Task: estimate the DFT (r2SCAN) result for Co₂La₂Zn₁₅ [R-3m].
Answer: net moment 0.00 μB/atom

Q: What does r2SCAN+U give for BaF₈Li₂Np [C2]?
A: The net moment is 0.25 μB/atom.

Q: What does DFT (r2SCAN) give for FePd3Pt12 [P4/mmm]?
A: The net moment is 0.46 μB/atom.

Task: estimate the r2SCAN+rVV10 result for Cu₂K₂PuSe₄ [C2/m].
Answer: net moment 0.00 μB/atom

Task: estimate the DFT (r2SCAN) result for Cu4NiSe4 [I-42m].
Answer: net moment 0.00 μB/atom

Q: What does DFT (r2SCAN) give for CFe₂SiTh [Cmcm]?
A: The net moment is 0.00 μB/atom.

Q: What does DFT (r2SCAN) give for AlFe₈Ti₃ [P3m1]?
A: The net moment is 1.18 μB/atom.

Task: estimate the DFT (r2SCAN) result for InO₅Sr₄ [I4].
Answer: net moment 0.00 μB/atom

Task: estimate the DFT (r2SCAN) result for WCrAl2 [P4mm].
Answer: net moment 0.00 μB/atom

Task: estimate the DFT (r2SCAN) result for F₉Hg₂LiRb₃ [P-3m1].
Answer: net moment 0.07 μB/atom

Q: What does r2SCAN+rVV10 give for C₃₀H₂₈CuN₈O₆S₂ [P-1]?
A: The net moment is 0.01 μB/atom.

Task: estimate the DFT (r2SCAN) result for Li3AgPu2S6 [C2/m].
Answer: net moment 0.67 μB/atom